DFT results

bare α-Al2O3(0001), Cl atom (bonded to W, and to Al of the surface; one of 2 alike) of intact adsorbed WOCl4, coverage 0.73 per nm² / PBEsol ΔSCF on r2SCAN+rVV10 geometries (remark: its lab check passed, but had no case like this; partly dissociated, with a bond stretched by over 18%; at best metastable, as a reacted form is lower; a bond of the surface opens) / core-level Cl 2p3/2 binding energy (from the vacuum level of the adsorbate-free surface, calibrated to one measured line): 204.69 eV
amorphous In-Zn-O with In:Zn = 1:2, O atom (bonded to 1 In and 3 Zn; 3.04 Å from the defect) at an O vacancy (charge 0; the missing O was bonded to 2 In and 2 Zn; nearest metals In at 1.8 Å, Zn at 1.8 Å, Zn at 2.5 Å, In at 2.7 Å and Zn at 3.1 Å) / LAK on r2SCAN geometries (remark: such values missed their lab check; a learned potential made the glass) / quadrupole coupling C_Q of ¹⁷O: 1.81 MHz
a free-standing (01-11) film of 6 cation layers cut from hexagonal (P-3m1) La2O3, indexed on a 3.9 × 3.9 × 6.1 Å cell, 2×1 cell, with 3 NH3 taken up on each face per 55 Å² cell / one-shot HSE06 on r2SCAN+rVV10 orbitals and geometries (remark: not checked against measurements; some molecules are loosely bound and turn easily; sensitive to the arrangement of H; the k-mesh can miss a band edge) / ionisation energy (mean of both faces): 4.90 eV / electron affinity (mean of both faces): 0.69 eV / calculated band gap (counting any surface states): 4.2 eV
cubic boron monoarsenide, boron-site scandium, spin magnetic moments of 1 and 0 μB in charge states +1 and 0, respectively / DD-r2SCAN (remark: it has rearranged away from the named sites; from an extrapolated curve; such values missed their lab check) / relaxation energy (charge +1, from the geometry of charge 0): 0.40 eV / Huang Rhys factor (charge +1, from the geometry of charge 0): 24
gas-phase oxidative addition of GeH4 to PtCl2(CO) to form PtH(GeH3)Cl2(CO) / ωB97X-D3(BJ) (remark: a species has a lower, rearranged form; the bond is only partly broken in the product) / Ge-H distance (broken bond, in the product): 1.98 Å / Ge-H Mayer bond order (broken bond, in the product): 0.28 / Pt-Ge distance (new bond in the product): 2.47 Å / Pt-Ge Mayer bond order (new bond in the product): 0.63 / Pt-H distance (new bond in the product): 1.59 Å / Pt-H Mayer bond order (new bond in the product): 0.62
bare Ta(110), C atom (in CH3; bonded to 3 H, and to 3 Ta of the surface; one of 2 alike) of reacted GaMe3 (split into CH3Ga (on Ta) and 2 × CH3 (on Ta)), coverage 0.81 per nm² / r2SCAN ΔSCF on r2SCAN+rVV10 geometries (remark: not checked against measurements; other products may be lower) / core-level C 1s binding-energy shift (relative to C bonded to 3 H and Ga in gaseous GaMe3, after adding the adsorbate-free surface's work function): -0.42 eV / initial-state part of the C 1s shift (relative to C bonded to 3 H and Ga in gaseous GaMe3, after adding the adsorbate-free surface's work function): 2.55 eV / final-state (screening) part of the C 1s shift (relative to C bonded to 3 H and Ga in gaseous GaMe3, after adding the adsorbate-free surface's work function): -2.97 eV
low-cristobalite SiO2(101) (single-silanol coverage: 4.9 nm⁻²), band of the Si-O stretch of OH bonded to Si (mixed with the bend of OH bonded to Si; motion of the slab's own bonds; 5 modes per cell) at the reacting site before the step Hf-O-H* + AlMe3 → Hf-O-AlMe2* + CH4 (earlier: HfCl4 binds at O-H and loses Cl as HCl, then H2O replaces the grafted group's Cl with OH, releasing HCl (three times)), 1.6 nm² per periodic cell / r2SCAN+rVV10 (remark: such values missed their lab check in r2SCAN+rVV10) / harmonic wavenumber of the band's lowest mode: 892 cm-1 / harmonic wavenumber of the band's highest mode: 962 cm-1 / harmonic wavenumber (as seen by a field normal to the surface): 935 cm-1 / harmonic wavenumber (as seen by a field parallel to the surface): 927 cm-1
aqueous etching of the Si–O linkage of the cluster Si(OH)3-OB(OH)2, modelling borosilicate glass, by OH⁻ and N(CH3)4⁺, 3 more waters included explicitly, 1 mol dm⁻³ etchant with its components already associated, proceeds associatively / LC-ωPBE-D3(BJ)/SMD//B3LYP-D4 (remark: this method missed its lab check) / Gibbs energy barrier at 25 °C (largest rise from the reactants or any minimum reached first): 57.2 kJ/mol / log10 of the Eyring rate per bond in s⁻¹ (25 °C, 1 mol/L of preassociated etchant): 2.8
S* on Si-terminated IrSi(011), with b < a < c, S loading of 1.3 atoms/nm², in its most stable site / rev-vdW-DF2 / vibrational frequency of S in the fixed host (lowest of three modes): 213 cm⁻¹ / vibrational frequency of S in the fixed host (middle of three modes): 231 cm⁻¹ / vibrational frequency of S in the fixed host (highest of three modes): 342 cm⁻¹
S at the Σ13 (31-40)[0001] symmetric tilt grain boundary in hcp Ru, solute in place of a boundary-plane Ru atom, 1 per 0.83 nm² / r2SCAN (remark: this method missed its lab check) / segregation energy from a substitutional site in bulk Ru (negative if bound): -1.56 eV
zinc-blende cadmium(II) telluride, cadmium-site niobium, spin magnetic moments of 1 and 2 μB in charge states +2 and +1, respectively / r2SCAN (remark: one charge would lose its carrier to a band; such values missed their lab check) / emission width at 0 K (electron capture at charge +2): 0.14 eV
H2* → 2 H* on EtCp-precovered Rh(211) (2.2 EtCp/nm²), slab cell with a surface area of 1.78 nm² / rev-vdW-DF2 (remark: not checked against measurements; it may split as it lands; the search may have missed a lower arrangement of the layer) / reaction energy (each species adsorbed separately): -0.88 eV
N2H4* → 2 NH2* on Ir(100) / optB88-vdW//rev-vdW-DF2 (remark: not checked against measurements) / reaction energy (each species adsorbed separately): -2.13 eV
Si3N4/Al0.25Ga0.75N stack with interfaces on the polar Al0.25Ga0.75N faces, N atom (bonded to 2 Al at 1.80 to 1.81 Å and 1 Ga at 1.84 Å; 0.0 Å from the defect's centre; 0.9 Å into the Al0.25Ga0.75N from the interface at the N face (000-1) of Al0.25Ga0.75N) at an N dangling bond (backed by two Al and one Ga) (charge -1; 0.9 Å into the Al0.25Ga0.75N from the interface at the N face (000-1) of Al0.25Ga0.75N) in a stack / r2SCAN ΔSCF on HSE06 geometries (remark: atoms' shifts narrowly missed their lab check; one small model of the interface) / core-level N 1s binding-energy shift (relative to the mean line inside the Al0.25Ga0.75N without the defect): -1.90 eV
a single Cr adatom on bare TiC(100) / transition-state theory on RPBE with r2SCAN+rVV10's prefactor (remark: the same calculation in r2SCAN+rVV10 missed its lab check on barriers; only a scale, as the barrier is under 3 kT) / rate per path of hopping in the easiest direction (400 °C): 4.4e+10 s⁻¹
fourth intermediate in the aqueous cleavage of the Si-N bond of SiF3-NHSi(NH2)3 (a cluster model of silicon nitride) by F⁻, 3 further explicit waters, etchant at 1 mol/L, associative path; at this point: adduct / ωB97M-V/SMD//B3LYP-D4 / Si-N Wiberg bond order (bond to the leaving group): 0.40 / intrinsic atomic orbital charge on the central Si: 1.96 e / intrinsic atomic orbital charge on the leaving N: -0.94 e / Si-O Wiberg bond order (new bond): 0.57